First-principles data

Hf1 Pt1 S2 Se2 (P2/m) by rev-vdW-DF2 => CBM effective mass 0.42 mₑ
NbPb2CGe2 (P3m1) by PBEsol => mean atomic volume 21.9 A^3/atom
N2 V1 Zr1 (R-3m) by vdW-DF-cx => N(E) within ~0.2 eV of EF 0.503 states/eV per atom, mean magnitude of the group velocity on the Fermi surface 4.274 10⁵ m/s
Cl4 Cr4 O1 Te3 (Pmm2) by r2SCAN (remark: doubtful: it includes the strain energy of another functional's geometry) => formation enthalpy -0.94 eV atom⁻¹
La2YAl3O9 (Cmmm), +1.6% biaxial strain in the (001) plane by PBEsol => CBM effective mass 0.50 mₑ
nitrate of soda (R3m), at the lattice parameters of AgNO3 by PBE+D3 => computed Eg (direct) 2.657 eV
double perovskite LiBa2ReO6 (Fm-3m) by HSE06@PBE => computed energy gap 3.58 eV
Li6ZnO4 (P42/nmc), +1.5% biaxial strain in the (001) plane by PET-OMAD-S (machine-learned potential) => strain energy 2.472 meV per atom, mean biaxial stress (tension positive) 2.924 GPa